Simulation summary

H_i defect in amorphous In-Ga-Zn oxide, cation ratio In:Ga:Zn = 3:1:1, charge state -1, H forms a hydroxyl on an O with one Ga (2.03 Å) and two In neighbours (2.18, 2.22 Å), nearest other O 2.14 Å from H / r²SCAN (remark: a learned potential made the glass; this method's wavenumbers just missed their lab check) / harmonic O-H stretch wavenumber 3640 cm-1 / O-H bond length 0.971 Å / Bader charge of H 0.58 e
SiF4* → SiF3* + F* on the Mo/Si-terminated (110) surface of tetragonal MoSi2 / r2SCAN+rVV10//rev-vdW-DF2 (remark: not checked against measurements) / reaction energy (each species adsorbed separately) -0.33 eV
ZrO2 (polar orthorhombic, Pca2_1) co-doped with Gd on 6.25% and Sc on 6.25% of cation sites, with charge-compensating vacancies on 3.12% of the O sublattice, zero stress, single Zr28Gd2Sc2O62 SQS, homogeneous polarization switching via Pbcm, O ions crossing the cation planes / HSE06 on r2SCAN+rVV10 geometries (remark: a more distorted form of the stress-free polar phase is lower; 4f levels left out) / computed band gap (at the transition state) 4.75 eV
a-HfO2 slab with 6.7 surface OH per nm², (cyclopentadienyl)tris(dimethylamido)hafnium adsorbed on a full inhibitor layer of hexafluoroacetylacetone (enol) (bound by Hhfac + OH* → C5HO2F6* + H2O; 2.5 per nm²), lateral cell area: 1.19 nm² / transition-state theory on r2SCAN+rVV10 (remark: not checked against measurements; one patch of a glass that a learned potential made; with estimated vibrations) / Arrhenius activation energy of molecular desorption (250 °C) 0.63 eV / log10 of the prefactor of molecular desorption in s⁻¹ (250 °C) 19.1 / log10 of the rate constant of molecular desorption in s⁻¹ (150 °C) 11.6 / log10 of the rate constant of molecular desorption in s⁻¹ (250 °C) 13.0
an O vacancy holding one H in amorphous Ga-Zn oxide (Ga:Zn = 1:5), mean over sites, Fermi level at the conduction band minimum, against ½O2 and ½H2 / HISS (remark: a learned potential made the glass; not checked against measurements) / formation energy (charge +1) 3.76 eV
the gas-phase reaction V(OtBu)4 → V(OtBu)3 + OtBu / a collision-limit estimate on ωB97M-V//PBE0-D3(BJ) (remark: not checked against measurements) / log10 of an upper bound on the high-pressure rate constant in s⁻¹ (200 °C) -15.8 / log10 of an upper bound on the high-pressure rate constant in s⁻¹ (300 °C) -9.1 / log10 of an upper bound on the high-pressure rate constant in s⁻¹ (400 °C) -4.4
C16 CuAl2, Sn substituting for Al (SnAl) / r²SCAN (remark: not checked against measurements) / relaxation volume 8.9 Å³ / slope of the formation energy with tensile biaxial strain in the (001) plane -56 meV/% / slope of the formation energy with tensile strain under uniaxial stress along [100] -18 meV/%
anatase TiO2 supercell of 8 formula units with 2 Ti replaced by Ga and 1 O vacancy, lowest-energy config. found, stress = 0, SG C2/m, ideal anatase axes, a ≤ b / r2SCAN+rVV10 (remark: not checked against measurements; the anatase cell is probably only metastable) / lattice constant a 3.590 Å / lattice constant b 3.835 Å / lattice constant c 10.115 Å / volume per formula unit 34.65 Å³ / largest deviation of a cell angle from 90° 5.5 degrees
reaction Mo(CH2CHCH2)Cp(CO)2* → Mo(CH2CHCH2)(CO)2* + (Cp)* on Mo(110) precovered with 2.9 CH2CHCH2 per nm², simulation cell of 1.75 nm² in the surface plane / r2SCAN+rVV10//rev-vdW-DF2 (remark: the same calculation in rev-vdW-DF2 missed its lab check on clean surfaces' barriers; the layer rearranges into a higher form than its reference, and a lower one may exist; the search may have missed a lower arrangement of the layer; a lower path may have been missed; only an estimate, as no saddle converged; DFT didn't follow the whole path) / energy of the transition state relative to the gas-phase reactant 0.26 eV
complex formation equilibrium [La(H2O)9]³⁺ + NH3 ⇄ [La(NH3)(H2O)7]³⁺ + 2 H2O in aqueous medium / r2SCAN-D4/SMD//B3LYP-D4 with no outer waters (remark: the same calculation in ωB97M-V/SMD missed its lab check; the method's mean absolute error on like measurements is 8.8 log units) / log10 of the binding constant at 25 °C -0.7
the first transition state in the aqueous cleavage of the Sb-O bond of Sb(OH)2-OSb(OH)2 (a cluster model of the native oxide of a III-V compound of Sb) by HCl, 3 further explicit waters, etchant at 1 mol/L, its parts already together, associative path; at this point: Sb-Cl forms and H transfer / ωB97M-V/SMD//B3LYP-D4 / Sb-O Wiberg bond order (bond to the leaving group) 0.59 / intrinsic atomic orbital charge on the central Sb 1.59 e / intrinsic atomic orbital charge on the leaving O -0.90 e / Sb-Cl Wiberg bond order (forming bond) 0.20
gas-phase reaction HfF4 + NH3 → HfF3(NH2) + HF / ωB97M-V//PBE0-D3(BJ) (remark: not checked against measurements) / reaction enthalpy at 298 K 104.1 kJ/mol / Gibbs energy of reaction at 298 K and 1 bar 96 kJ/mol / Gibbs energy of reaction at 500 K and 1 bar 91 kJ/mol / Gibbs energy of reaction at 700 K and 1 bar 85 kJ/mol